DFT results

crystal & system & functional & Si-Si Wiberg bond order (bond to the leaving group) & intrinsic atomic orbital charge on the central Si [e] & intrinsic atomic orbital charge on the leaving Si [e] \\
\hline
second transition state in the aqueous cleavage of the Si-Si bond of SiH(OH)-SiH2 in the ring SiH(OH)(SiH2)5 (a cluster model of amorphous silicon) by HF & 3 further explicit waters, etchant at 1 mol/L, associative path; at this point: Si-Si breaks & ωB97M-V/SMD//B3LYP-D4 & 0.09 & 1.26 & -0.33 \\
the second transition state in the aqueous cleavage of the Si-Si bond of Si(OH)3-Si(OH)3 (a cluster model of silicon) by HF2⁻ & 3 further explicit waters, etchant at 1 mol/L, associative path; at this point: Si-Si breaks & ωB97M-V/SMD//B3LYP-D4 & 0.28 & 1.85 & 0.97 \\
third transition state in the aqueous oxidation of the Si-Si bond of SiH2(OH)-SiH3 (a cluster model of silicon) by H2O2 with F⁻ & 3 further explicit waters, etchant at 1 mol/L, its parts already together, multistep oxidation; at this point: Si-O forms, Si-Si breaks, O-O breaks and H transfer & ωB97M-V/SMD//B3LYP-D4 & 0.70 & 1.02 & 0.28 \\
the first intermediate in the aqueous cleavage of the Si-Si bond of SiH(OH)2-SiH3 (a cluster model of silicon) by water (helped by NH3) & 3 further explicit waters, etchant at 1 mol/L, associative path; at this point: adduct & ωB97M-V/SMD//B3LYP-D4 & 0.90 & 1.24 & 0.28 \\